Simulation summary

We ran PBEsol on Mo2Ru4CuAl (space group R-3m, rhombohedral) and found that its formation energy from the elements is -0.12 eV atom⁻¹.
When Sn substituting for Ti in beta-Al2TiO5 (space group Cmcm) (1 in 6) is calculated with PBEsol, the substitutional energy is 4.77 eV.